Computed values

PBEsol ΔSCF on r2SCAN+rVV10 geometries predicts that a C atom (in C6H18N3Ti; bonded to 3 H and N; one of 6 alike) of the adsorbed product of the step Ti(NMe2)4 → Ti(NMe2)3* + NMe2* on bare Cu(111) (coverage 1.14 per nm²) (remark: not checked against measurements; the product may have lower forms) has a core-level C 1s binding-energy shift (relative to C bonded to 3 H and N in gaseous Ti(NMe2)4, a mean over 8 such atoms, after adding the adsorbate-free surface's work function) of -0.43 eV.
r2SCAN ΔSCF on r2SCAN+rVV10 geometries predicts that a C atom (in C12H33HfN4; bonded to 3 H and C; one of 4 alike) of reacted Hf(NEtMe)4 (turned into C12H33HfN4 (with H from the slab, on O)) on β-Si₃N₄ (0001) facet functionalized with OH at 6.0/nm² and NH at 6.0/nm² (adsorption density 0.67 nm⁻²) (remark: not checked against measurements; the surface is metastable, as it has a lower form; other products may be lower) has a core-level C 1s binding-energy shift (relative to C bonded to 3 H and C in gaseous Hf(NEtMe)4) of 0.30 eV, an initial-state part of the C 1s shift (relative to C bonded to 3 H and C in gaseous Hf(NEtMe)4) of 1.01 eV and a final-state (screening) part of the C 1s shift (relative to C bonded to 3 H and C in gaseous Hf(NEtMe)4) of -0.71 eV.
HSE06 ΔSCF on r2SCAN+rVV10 geometries gives a C atom (in C3H9O4Si; bonded to 2 H, O and C) of the adsorbed product of the step O-SiHMe(OEt)* + O3 → O-SiMe(OEt)(OOOH)* (earlier: SiHMe(OEt)2 binds at O-H and loses OEt as EtOH) on silanol-terminated SiO₂ (α-cristobalite, (101) face) with 4.9 single ≡Si–OH sites per nm² (adsorption density 0.61 nm⁻²) (remark: not checked against measurements; the product may have lower forms) a core-level C 1s binding-energy shift (relative to C bonded to 2 H, O and C in gaseous SiHMe(OEt)2) of 0.28 eV.
r2SCAN ΔSCF on r2SCAN+rVV10 geometries gives a C atom (in C3H10NSi; bonded to 3 H and Si; one of 3 alike) of reacted SiMe3(NHSiMe3) (split into C3H9Si (on O) and C3H10NSi (on Zr)) on bare monoclinic ZrO2(-111) (coverage 0.75 per nm²) (remark: not checked against measurements; other products may be lower) a core-level C 1s binding-energy shift (relative to C bonded to 3 H and Si in gaseous SiMe3(NHSiMe3)) of -0.47 eV and an initial-state part of the C 1s shift (relative to C bonded to 3 H and Si in gaseous SiMe3(NHSiMe3)) of 0.49 eV.
HSE06 ΔSCF on r2SCAN+rVV10 geometries predicts that a C atom (in CHF2; bonded to H and 2 F, and to O of the surface) of reacted CF2 (turned into CHF2 (with H from the slab, on O)) on 4H-SiC(0001) with a monolayer of OH (one on each top Si site) (adsorption density 1.02 nm⁻²) (remark: not checked against measurements; an idealized termination; other products may be lower) has a core-level C 1s binding-energy shift (relative to C bonded to 2 F in gaseous CF2) of -2.59 eV.
RPBE ΔSCF on r2SCAN+rVV10 geometries gives a C atom (bonded to 3 H and C) of intact adsorbed Pt(MeCp)Me3 on bare (0001)-oriented ruthenium surface (adsorption density 0.99 nm⁻²) (remark: not checked against measurements; partly dissociated, with a bond stretched by over 18%; at best metastable, as a reacted form is lower) a core-level C 1s binding-energy shift (relative to C bonded to 3 H and C in gaseous Pt(MeCp)Me3, after adding the adsorbate-free surface's work function) of -1.22 eV.
RPBE ΔSCF on r2SCAN+rVV10 geometries gives a C atom (in C5H12AlO; bonded to 3 H and Al) of reacted AlMe2(OiPr) (split into C5H12AlO (on Ta) and H (on Ta)) on bare (110)-oriented tantalum surface (adsorption density 0.81 nm⁻²) (remark: not checked against measurements; other products may be lower; a charge-transfer final state, so the main line may lie higher) a core-level C 1s binding-energy shift (relative to C bonded to 3 H and Al in gaseous AlMe2(OiPr), after adding the adsorbate-free surface's work function) of -1.10 eV.
PBEsol ΔSCF on r2SCAN+rVV10 geometries gives a C atom (in C4H10AlO; bonded to H, O and 2 C) of reacted AlMe2(OiPr) (split into C4H10AlO (on Al and N) and CH3 (on Al)) on clean AlN(101̄0) (adsorption density 0.59 nm⁻²) (remark: not checked against measurements; other products may be lower) a core-level C 1s binding-energy shift (relative to C bonded to H, O and 2 C in gaseous AlMe2(OiPr)) of -0.25 eV.
r2SCAN ΔSCF on r2SCAN+rVV10 geometries predicts that a C atom (in a molecule with no bond to the surface; bonded to H, C and N; one of 2 alike) of intact adsorbed 1,3-dimethylimidazol-2-ylidene on hydroxylated α-Al₂O₃(0001) slab carrying 15.3 bridging OH groups per square nanometer of surface (adsorption density 0.73 nm⁻²) (remark: not checked against measurements) has a core-level C 1s binding-energy shift (relative to C bonded to H, C and N in gaseous IMe) of -0.24 eV, an initial-state part of the C 1s shift (relative to C bonded to H, C and N in gaseous IMe) of 0.47 eV and a final-state (screening) part of the C 1s shift (relative to C bonded to H, C and N in gaseous IMe) of -0.71 eV.
PBEsol ΔSCF on r2SCAN+rVV10 geometries gives a C atom (bonded to 3 H and Si; one of 3 alike) of intact adsorbed SiMe3Cl on bare (111)-oriented platinum surface (adsorption density 0.94 nm⁻²) (remark: not checked against measurements; at best metastable, as a reacted form is lower) a core-level C 1s binding-energy shift (relative to C bonded to 3 H and Si in gaseous SiMe3Cl, after adding the adsorbate-free surface's work function) of -0.86 eV.
RPBE ΔSCF on r2SCAN+rVV10 geometries predicts that a C atom (bonded to 3 H and Al) of intact adsorbed AlMe2(OiPr) on clean NiSi(010) surface (indexed in Pnma with b as the shortest axis) (adsorption density 0.44 nm⁻²) (remark: not checked against measurements; the thin slab distorts; the surface is metastable, as it has a lower form; at best metastable, as a reacted form is lower) has a core-level C 1s binding-energy shift (relative to C bonded to 3 H and Al in gaseous AlMe2(OiPr), 1.95 Å from its heavy neighbour, after adding the adsorbate-free surface's work function) of -1.55 eV.
r2SCAN ΔSCF on r2SCAN+rVV10 geometries predicts that a C atom (in C5HCuF6O2; bonded to H and 2 C) of the adsorbed product of the step Si-H* + Cu(hfac)2 → Si-Cu(hfac)* + Hhfac on Si(100)-(2×1), with one H on each dimer atom (coverage 0.85 per nm²) (remark: not checked against measurements; the product may have lower forms) has a core-level C 1s binding-energy shift (relative to C bonded to 4 H in gaseous CH4) of -1.62 eV, an initial-state part of the C 1s shift (relative to C bonded to 4 H in gaseous CH4) of 1.07 eV and a final-state (screening) part of the C 1s shift (relative to C bonded to 4 H in gaseous CH4) of -2.69 eV.
RPBE ΔSCF on r2SCAN+rVV10 geometries gives a C atom (in CH2O; bonded to H and O, and to W of the surface) of reacted HCOOH (split into CH2O (on W) and O (on W)) on W(110) with one threefold-site O atom per two top-layer W atoms (2×1 periodicity) (adsorption density 0.88 nm⁻²) (remark: not checked against measurements; other products may be lower) a core-level C 1s binding-energy shift (relative to C bonded to H and 2 O in gaseous HCOOH, after adding the adsorbate-free surface's work function) of -6.25 eV.
r2SCAN ΔSCF on r2SCAN+rVV10 geometries gives a C atom (bonded to 2 C and 2 Co) of intact adsorbed dicobalt hexacarbonyl tert-butylacetylene on HfO₂(1̄11) (monoclinic, clean surface) (adsorption density 0.76 nm⁻²) (remark: not checked against measurements; at best metastable, as a reacted form is lower; less sure, as electrons probably drifted into a level that the hole pulls down) a core-level C 1s binding-energy shift (relative to C bonded to 2 C and 2 Co in gaseous CCTBA) of -1.17 eV and a final-state (screening) part of the C 1s shift (relative to C bonded to 2 C and 2 Co in gaseous CCTBA) of -0.89 eV.
r2SCAN ΔSCF on r2SCAN+rVV10 geometries predicts that a C atom (bonded to H and 2 C, and to Ga of the surface) of intact adsorbed Pt(MeCp)Me3 on bare GaAs(110) (coverage 0.74 per nm²) (remark: not checked against measurements; partly dissociated, with a bond stretched by over 18%) has a core-level C 1s binding-energy shift (relative to C bonded to H, 2 C and Pt in gaseous Pt(MeCp)Me3, 1.41, 1.43 and 2.33 Å from its heavy neighbours) of -1.25 eV, an initial-state part of the C 1s shift (relative to C bonded to H, 2 C and Pt in gaseous Pt(MeCp)Me3, 1.41, 1.43 and 2.33 Å from its heavy neighbours) of 0.33 eV and a final-state (screening) part of the C 1s shift (relative to C bonded to H, 2 C and Pt in gaseous Pt(MeCp)Me3, 1.41, 1.43 and 2.33 Å from its heavy neighbours) of -1.58 eV.
r2SCAN ΔSCF on r2SCAN+rVV10 geometries predicts that a C atom (bonded to H, 2 C and Ru; one of 4 alike) of intact adsorbed Ru(EtCp)2 on bare Mo(110) (coverage 0.89 per nm²) (remark: not checked against measurements; partly dissociated, with a bond stretched by over 18%; a charge-transfer final state, so the main line may lie higher) has a core-level C 1s binding-energy shift (relative to C bonded to H, 2 C and Ru in gaseous Ru(EtCp)2, a mean over 4 such atoms, after adding the adsorbate-free surface's work function) of -0.52 eV and a final-state (screening) part of the C 1s shift (relative to C bonded to H, 2 C and Ru in gaseous Ru(EtCp)2, a mean over 4 such atoms, after adding the adsorbate-free surface's work function) of -2.05 eV.